First-principles data

| Compound | Symmetry | Case | Method | Remark | Result |
|---|---|---|---|---|---|
| the sublimation 1/2 Zn2(C7H16NO)2(Et)2(s) → ZnC9H21NO(g) (C7H16NO has SMILES CN(C)CCC(C)(C)[O-]) | - | molecular crystal, space group P21/c, 2 formula units per primitive cell | rev-vdW-DF2 | this method missed its lab check on differences between like compounds | change in zero-point energy on sublimation -3.6 kJ/mol |
| BaAg<sub>2</sub> | P6/mmm | relaxed using the r2SCAN functional | PBEsol | - | product ρλ of resistivity and mean free path (constant mean free path, along a) 19.2 ×10⁻¹⁶ Ω m²; product ρλ of resistivity and mean free path (constant mean free path, along c) 32.2 ×10⁻¹⁶ Ω m²; product ρλ of resistivity and mean free path (constant mean free path, from the conductivity's mean over directions) 22.2 ×10⁻¹⁶ Ω m² |
| Si vacancy near the SiO<sub>2</sub>/4H-SiC interface, with SiO<sub>2</sub> on both polar faces | - | 3.2 Å deep in 4H-SiC, interface 1, Si-face (0001) 4H-SiC/SiO<sub>2</sub> | r2SCAN | one site in one model; a metastable level in HSE06; the defect moves or rebonds away from this site; the same calculation in HSE06 missed its lab check | transition level above valence band of 4H-SiC (+1/0) 1.60 eV; transition level above valence band of 4H-SiC (0/-1) 0.83 eV |
| non-crystalline In–Ga–Zn oxide with [In]:[Ga]:[Zn] = 1:3:2 | - | Zn atom (bonded to 4 O; 3.65 Å from the defect) at an O vacancy holding one H (charge -1; as H on metal; the missing O was bonded to 3 Ga; nearest metals Ga at 1.6 Å, Ga at 1.8 Å, Ga at 2.1 Å, Ga at 3.4 Å and Ga at 3.6 Å) | r2SCAN | not checked against measurements; a learned potential made the glass; metals trap two of the electrons, and in HSE06 such forms are almost never as stable as charge +1; without the cell's charged background, about 0.2 eV higher per unit of positive charge; with the core hole its sign may differ | initial-state Zn 1s binding-energy shift (relative to its element's mean in the defect-free film) 0.03 eV; initial-state Zn 1s binding-energy shift (relative to the same atom without the defect) 0.03 eV |
| the reactant complex of the gas-phase protolysis TaCl5 + HN(CH3)2 → Ta(N(CH3)2)Cl4 + HCl | - | singlet | ωB97X-D3(BJ) | - | entropy at 298 K and 1 bar relative to the separated reactants -176.7 J/(mol K); total Hirshfeld charge on the first reactant's atoms -0.23 e |
| amorphous In-Ga-Zn oxide (In:Ga:Zn = 3:1:1) | - | In atom (bonded to 5 O at 2.01 to 2.33 Å), defect-free, quenched sample 4 | r2SCAN | such values missed their lab check, which had only other elements; a learned potential made the glass | quadrupole coupling C_Q of ¹¹⁵In -351 MHz; field-gradient asymmetry η 0.39 |
| gas-phase reaction SiCl3(NHMe) → SiHCl3 + HN=CH2 | - | - | transition-state theory on ωB97M(2)//PBE0-D3(BJ) | not checked against measurements | log10 of the high-pressure rate constant in s⁻¹ (200 °C) -25.3; log10 of the high-pressure rate constant in s⁻¹ (300 °C) -18.7; log10 of the high-pressure rate constant in s⁻¹ (400 °C) -14.0 |
| cation-codoped polar orthorhombic HfO<sub>2</sub> containing Lu (6.25% of cation sites) and Nb (6.25% of cation sites) | - | zero stress, single Hf<sub>28</sub>Lu<sub>2</sub>Nb<sub>2</sub>O<sub>64</sub> SQS, homogeneous polarization switching via Pbcm, O ions crossing the cation planes | HSE06 on r²SCAN+rVV10 geometries | not checked against measurements | switching barrier 188.3 meV per formula unit |
| Al<sub>3</sub>Sc | Pm-3m | Nb<sub>Sc</sub> defect | r²SCAN + defect scattering theory | not checked against measurements | residual resistivity in the dilute limit 6.67 μΩ cm per at.% |
| 3C-SiC | F-43m | Zn<sub>C</sub> defect, 1×10²⁰ cm⁻³ defects in the +4 charge state, Zn displaced on relaxation into an interstitial–vacancy-like pair, without phonon–carrier scattering | r²SCAN + T-matrix and Boltzmann transport | this method missed its lab check on dopants that give free carriers; the defect's scattering is probably a little low; may not be converged in the phonon mesh | lattice thermal conductivity at 300 K (free paths limited by boundaries to 20 nm) 26.3 W/(m K); lattice thermal conductivity at 300 K (free paths limited by boundaries to 100 nm) 49.8 W/(m K); lattice thermal conductivity at 300 K (free paths limited by boundaries to 1000 nm) 73.1 W/(m K) |
| Si nitride Si-N scission by HF (Si(NH2)3-NHSi(OH)3 cluster, aqueous phase) | - | 3 further explicit waters, etchant at 1 mol/L, associative path | ωB97M-V/C-PCM//B3LYP-D4 | this method missed its lab check | Gibbs energy of the third intermediate relative to the separated reactants (adduct, 25 °C) -15.8 kJ/mol; Gibbs energy of the fourth transition state relative to the separated reactants (Si-N breaks, 25 °C) -13.3 kJ/mol; Gibbs energy of the product complex relative to the separated reactants (25 °C) -88.1 kJ/mol |
| product complex in the IrCl2 + SiH3Cl abstraction channel of the gas-phase IrCl3 + SiH3 reaction | - | quartet | r²SCAN-D4//ωB97X-D3(BJ) | not checked against measurements; strong spin-orbit coupling is left out | enthalpy at 298 K relative to the separated reactants -203.9 kJ/mol |
| Cu-decorated (20-21)[1-210] symmetric tilt grain boundary in hcp Ru | - | GB solute coverage = 1.39 atoms nm⁻² | r2SCAN | this method missed its lab check | segregation energy from its most stable site in bulk Ru (negative if bound) (most stable site) -0.58 eV |
| amorphous Si2N2O with 1.7 NH2, 3.4 OH and 3.4 NH per nm² | - | reaction O-H* + MoOCl4 → O-MoOCl3* + HCl, 1.18 nm² cell, gas at 10 Pa | transition-state theory on optB88-vdW//r²SCAN+rVV10 | not checked against measurements; its edge-sharing tetrahedra may be unusually reactive; one patch of a glass that a learned potential made; the adsorbed by-product has given its proton to another atom; the slab has a lower form | Arrhenius activation energy of desorption of the gaseous product (250 °C) 0.49 eV; log10 of the rate constant of desorption of the gaseous product in s⁻¹ (250 °C) 11.9 |
| Y_Mo defect in a free-standing 2H-MoS<sub>2</sub> monolayer | - | - | HSE06 | such values missed their lab check | transition level above valence band (-1/-2) 2.04 eV; transition level below conduction band (-1/-2) 0.18 eV; transition level relative to the vacuum level (-1/-2) -4.33 eV |
| amorphous InGaZnO<sub>4</sub> | - | Ga atom (bonded to 5 O; 3.18 Å from the defect) at an O vacancy (charge +2; the missing O was bonded to 2 In and 1 Ga; nearest metals Ga at 2.4 Å, In at 2.5 Å, In at 2.5 Å, Ga at 3.0 Å and Zn at 3.1 Å) | LAK on r²SCAN geometries | such values missed their lab check; a learned potential made the glass | quadrupole coupling C_Q of ⁷¹Ga 5.2 MHz |
| Mo(NH<sub>2</sub>)I<sub>4</sub>* decomposition to Mo(NH)I<sub>4</sub>* + H* over Mo/N-terminated β-Mo<sub>2</sub>N(001) | - | - | harmonic transition-state theory on RPBE//rev-vdW-DF2 | - | log10 of the forward rate constant in s⁻¹ (200 °C) 2.2; log10 of the forward rate constant in s⁻¹ (300 °C) 4.2; log10 of the forward rate constant in s⁻¹ (400 °C) 5.6 |
| amorphous In-Ga-Zn oxide (In:Ga:Zn = 1:3:6) | - | Zn atom (bonded to 5 O; 3.32 Å from the defect) at interstitial H (charge -1; as H on metal; nearest metals Zn at 1.7 Å, Zn at 1.7 Å, Ga at 2.6 Å, Zn at 2.7 Å and Ga at 3.0 Å) | HSE06 on r²SCAN geometries | such values missed their lab check; a learned potential made the glass; usually not the lowest form at this charge | quadrupole coupling C_Q of ⁶⁷Zn -23.6 MHz |
| polar orthorhombic (Pca21) HfO<sub>2</sub> with Ca on 3.12% of the cation sites and compensating vacancies on 1.56% of the O sites | - | (111) film, biaxial strain ε = +2%, one quasi-random cation arrangement in a Hf<sub>31</sub>CaO<sub>63</sub> cell | r²SCAN+rVV10 | - | mean Bader charge of Ca 1.58 e; mean Bader charge of Hf 2.73 e; mean Bader charge of O -1.37 e |
| hexagonal CdSe | - | Sn<sub>Se</sub> defect, under the most favourable growth conditions for the dopant, Δμ_Sn = 0 eV and Δμ_Se = -1.45 eV relative to the elemental phases | r²SCAN+rVV10 with HSE06 band edges | the defect may not keep this charge in a larger cell; not checked against measurements | formation energy with Fermi level at valence band top (charge -2) 5.62 eV |
| the fcc Cu(111) / 4 atomic planes of rock-salt TiC(001) / fcc Cu(111) junction | - | listed from the bottom up, matched at 5:3:5 surface cells, strained by up to 1.8%, each crystal's close-packed rows turned from the last one's by 14° then 14°, the two leads aligned | PBEsol + Landauer transport | the same calculation in r2SCAN missed its lab check on sharp joins of pure metals; an idealized interface | specific resistance 7.67 fΩ m²; mean electron reflection probability 89.5 %; Landauer conductance per area 0.1168 ×10¹⁵ S/m² |
| interstitial Cu in a-SiN:H with 20 at.% H | - | q = +2 e, Fermi level in mid-gap, arithmetic mean over the global-minimum sites of the cells | DD-PBE0 on r²SCAN geometries | not checked against measurements; the glass is a bond-switching model; the glass settled further in some cells; the guest binds to a flaw of the glass in some cells | solution energy (against a free Cu atom) 0.19 eV |
| the reaction AlFI* → AlI* + F* on Al-terminated γ-TiAl(110) | - | - | harmonic transition-state theory on RPBE//rev-vdW-DF2 | - | log10 of the forward rate constant in s⁻¹ (200 °C) 7.8; log10 of the forward rate constant in s⁻¹ (300 °C) 8.7; log10 of the forward rate constant in s⁻¹ (400 °C) 9.4; log10 of the backward rate constant in s⁻¹ (300 °C, per site at unit coverages) 11.5 |
| gas-phase reaction ReOBr⁻ → ReO⁻ + Br | - | - | ωB97M-V//ωB97X-D3(BJ) | not checked against measurements | dissociation energy at 0 K 4.55 eV |